Calculated properties

Calculations on Sc on Hf's site next to interstitial H in HfZrO4 (Pc) (polar orthorhombic phase, Hf and Zr in alternate (001) planes, charge -1, spin 1/2, about C1 symmetry, nucleus: Zr with 7 O at 2.05 to 2.25 Å, 3.54 Å from the atom with the most spin) with DFT-HSE06 (remark: hardly checked against measurements for such a metal; this charge is never the stable one; much of the isotropic part may be the PAW potential's error; the isotropic part is numerically unsure by about 3 MHz; the orbital term is left out, and may be large; the isotropic part lacks core polarization) yield a ⁹¹Zr Fermi contact term A_iso of -13.3 MHz. With HSE06 on r²SCAN geometries, we obtain for an H atom (neighbours Ga at 1.68 Å (which has 2 O), In at 1.94 Å (5 O); nearest O at 2.69 and 2.74 Å) at an O vacancy holding one H (charge 0; as H on metal; the missing O was bonded to 2 In and 1 Ga; nearest metals Ga at 1.7 Å, In at 2.0 Å, In at 2.4 Å, Ga at 3.3 Å and Zn at 3.4 Å) in amorphous InGaZnO4 (cooled at 3 K/ps) (remark: not checked against measurements; a learned potential made the glass; it may ionize in a larger cell; this form is never the stable one in HSE06) a one-third of the trace of the ¹H hyperfine tensor of 42.9 MHz, a principal ¹H hyperfine coupling constant of least magnitude of 36.3 MHz, a principal hyperfine parameter Aii of ¹H (second largest in magnitude) of 37.3 MHz and a ¹H hyperfine coupling tensor principal component (largest in magnitude) of 55.0 MHz. With r²SCAN+rVV10 on r²SCAN geometries, we obtain for an W atom dissolved interstitially in amorphous HfO2 (average of the lowest-energy sites of the cells) (remark: not checked against measurements; a learned potential made the glass) an E(+6/+5) - E_VBM of 1.82 eV, an E(+5/+4) - E_VBM of 2.37 eV, an E(+4/+2) - E_VBM of 2.74 eV and an E(+2/0) - E_VBM of 3.15 eV. With DD-PBE0 on HSE06 geometries, we obtain for Sr incorporated on the La sublattice next to a vacancy on the O sublattice in A-type La2O3 (charge 0, spin 1/2, on the O site with 6 La at a mean 2.73 Å, about Cs symmetry, nucleus: Sr with 6 O at 2.38 to 2.87 Å, part of the defect, 5.65 Å from the atom with the most spin) (remark: the isotropic part lacks core polarization) an isotropic HFC of ⁸⁷Sr of -20.6 MHz and a b(⁸⁷Sr) (hyperfine convention A∥ = a + 2b) of -2.96 MHz. With r²SCAN+rVV10, we obtain for the Mo(110)/wz-Al0.67Sc0.33N(0001)/Mo(110) heterostructure under short-circuit conditions (8 cation planes thick, ordered alloy with zigzag chains of the rarer cation, bcc Mo strained to fit the film, single domain, with Mg in place of all the outermost cations at its top interface, polarized away from the top interface, planes counted from the interface that the polarization points away from) (remark: not checked against measurements) a DOS at the Fermi level in cation layer 1 of 0.011 per eV per cation, a DOS at the Fermi level in cation layer 2 of 0.0013 per eV per cation, a DOS at the Fermi level in cation layer 3 of 0.00025 per eV per cation, a DOS at the Fermi level in cation layer 4 of 6.2e-05 per eV per cation, a DOS at the Fermi level in cation layer 5 of 0.00024 per eV per cation and a DOS at the Fermi level in cation layer 6 of 0.0013 per eV per cation. With r²SCAN on HSE06 geometries, we obtain for Re in an interstitial position in diamond cubic Si (Fd-3m) (charge 0, spin 1/2, about D2 symmetry, nucleus: Si with 4 Si at 2.35 to 2.36 Å, 4.5 Å from the atom with the most spin, mean of 4 alike, the lower in axial coupling's size of 2 such) a Voronoi atomic spin population ρ of 0.005 electrons. With harmonic transition-state theory on RPBE//rev-vdW-DF2, we obtain for (CH3)2NNH2* → N(CH3)2* + NH2* on Ir(111) precovered with 7.8 Cl atoms/nm² (lateral cell area: 1.03 nm²) (remark: the barrier may be too high, as the path starts above the reactants' lowest state; the saddle has no imaginary mode on a rigid slab; the layer rearranges into a higher form than its reference, and a lower one may exist; the search may have missed a lower arrangement of the layer; any barrier to entering the layer is left out; may be too fast, as any rise to the separated fragments isn't counted) a log10 of the probability of reaction per impinging gas molecule at 300 °C, provided the layer does not block it of -25.6. Calculations on V_O with H and F added, near the amorphous HfO2/amorphous SiO2 interface (in the amorphous HfO2, 1.2 Å away from interface 1) with DFT-HSE06 (remark: one site in one model) yield a net magnetic moment (spin only) in charge state 0 of 0.00 Bohr magnetons. Calculations on Zr on Si's site in RhSi (Pnma) with RPBE on r²SCAN geometries (remark: not checked against measurements) yield a solution energy of Zr relative to bulk Zr and bulk Si of 1.40 eV. Calculations on vacancy-assisted Y migration in TaC (Fm-3m) (replacing tantalum, with a tantalum-site vacancy as its partner) with PBEsol on r²SCAN geometries (remark: not checked against measurements; activation energies built on it missed their lab check) yield an Em (3D) of 5.63 eV and a maximum saddle-point energy of the dopant-moving jumps, with the lowest dopant–vacancy pair as zero of 4.92 eV. With r²SCAN+rVV10 on rescaled r²SCAN geometries, we obtain for the bound Ar–vacancy pair, with the vacancy on the Si site, in Ti5Si3 (P6_3/mcm) (remark: not checked against measurements) a log₁₀ cv for 50% Ar trapping at 100 °C (cv in vacancies per host atom) of -12.4, a log₁₀ cv for 50% Ar trapping at 400 °C (cv in vacancies per host atom) of -7.5 and a log₁₀ cv for 50% Ar trapping at 800 °C (cv in vacancies per host atom) of -5.3. Calculations on Ta48Al12N40 in amorphous form (quenched from the melt) with DFT-PBEsol (remark: a learned potential made the glass) yield a density of states at the Fermi level of 0.37 states/(eV atom).